Computed values

1. CdCu₃S₄ (cadmium copper sulfide) in P3m1, trigonal: WC (remark: doubtful: it includes the strain energy of another functional's geometry) ΔE_f -0.26 eV atom⁻¹
2. BCuO₂ in I4̄2d, tetragonal: DFT (PBE) ΔE_f -1.44 eV atom⁻¹
3. IrCu intermetallic in P6̄m2, hexagonal: PET-OMat-S (machine-learned potential) ΔE_f 0.11 eV atom⁻¹
4. ZrCu₂Au intermetallic in Fm3̄m, cubic: DFT (PBEsol) ΔE_f -0.34 eV atom⁻¹
5. Li2TaNbSe6 in P4/m: SevenNet-l3i5 (machine-learned potential) ΔE_f -0.66 eV atom⁻¹
6. Ge₂SSe in R3̄m, rhombohedral: DFT (PBEsol) ΔE_f -0.25 eV atom⁻¹
7. SnSiC2 in P63mc: DFT (PBE) ΔE_f 0.41 eV atom⁻¹
8. CsRb₂CoF₅ (cesium rubidium cobalt fluoride) in P4/mbm, tetragonal: PBE+U ΔE_f -2.71 eV atom⁻¹
9. hexagonal Si₂W: DFT (PBEsol) ΔE_f -0.38 eV atom⁻¹ [observed: Si2W (I4/mmm): formation enthalpy -92.885 kJ/mol, or -0.32089 eV/atom]
10. Sr2HfZrO6 in P4/mmm: DFT (r2SCAN) ΔE_f -3.58 eV atom⁻¹
11. Mn2Nb4Si5 in Ibam: DFT (PBE) ΔE_f -0.55 eV atom⁻¹
12. HfZrTiO6 in Imm2: MACE-MPA-0 (machine-learned potential) ΔE_f -3.33 eV atom⁻¹